DFT results

- amorphous germanium-tellurium-selenium-sulfur (20 at.% Ge, 50 at.% Te, 25 at.% Se and 5 at.% S): r2SCAN+rVV10 (remark: a learned potential made the glass) mass density (ρ) 4.965 g/cm³, tensile modulus 19.0 GPa, mean coordination number 2.47, mean bond length ⟨d⟩ 2.564 Å, energy of formation from the elements -0.0407 eV per atom
- amorphous SiB$_{3.75}$C$_{4.375}$N$_{3.375}$ (ρ = 2.542 g/cm³): r2SCAN+rVV10 (remark: a learned potential made the glass) tensile modulus 255 GPa, mean coordination number 3.26, mean bond length ⟨d⟩ 1.554 Å, energy of formation from the elements -0.228 eV per atom, pressure 1.9 GPa
- amorphous Hf$_{29.3}$Lu$_{6.4}$Al$_{4.4}$O$_{29.9}$N$_{29.9}$: r2SCAN meta-GGA (remark: a learned potential made the glass) ε(0) 23.6
- amorphous antimony-selenium-sulfur (50 at.% Sb, 45 at.% Se and 5 at.% S): r2SCAN with HSE06's shift (remark: a learned potential made the glass; this method failed a lab check: Tauc gap, between like materials) computed optical gap E$_{opt}$ from Tauc extrapolation 0.867 eV
- amorphous Al$_{28.2}$Si$_{12.1}$O$_{45.9}$N$_{13.7}$: r2SCAN with HSE06's shift (remark: a learned potential made the glass) computed optical gap E$_{opt}$ from Tauc extrapolation 5.35 eV, refractive index (633 nm) 1.736
- amorphous Si$_{20.4}$Y$_{14.9}$Ca$_{3.9}$O$_{48.7}$N$_{12.2}$: r2SCAN meta-GGA (remark: a learned potential made the glass) ε(0) 10.8
- amorphous La36Hf35Zr29 oxide: r2SCAN meta-GGA (remark: a learned potential made the glass) ε(0) 21.8
- amorphous In$_{26.8}$Al$_{13.2}$O$_{60}$: r2SCAN+rVV10 (remark: a learned potential made the glass) mass density (ρ) 5.798 g/cm³, tensile modulus 114 GPa, average cation coordination number 5.23, mean bond length ⟨d⟩ 2.051 Å, energy of formation from the elements -2.24 eV per atom